Calculated properties

## FeTa8(1 1 0) slab in I4/mmm
r2SCAN results
surface energy: 2.52 J/m²

## LaAu3Si2 in P6/mmm, (10-12) surface
r2SCAN results
surface energy: 0.67 J/m²

## Bi3In3Y10(10-10) slab in P-62m
PBEsol results
surface energy: 1.11 J/m²

## WMnMg2O6(10-17) slab in R3
r²SCAN+U results
surface energy: 1.10 J/m²

## half-Heusler BiCuMg(1 1 0) slab
PBEsol results
surface energy: 0.73 J/m²

## Ga3PSe3(1 1 0) slab in Pmn21
r²SCAN+rVV10 results
surface energy: 0.63 J/m²

## YCsTe4(1 1 2) slab in P4/nbm
r²SCAN+rVV10 results
remark: may be polar
surface energy: 0.45 J/m²

## ZrIn2Se3(2 0 -1) slab in P21/m
r2SCAN results
surface energy: 0.10 J/m²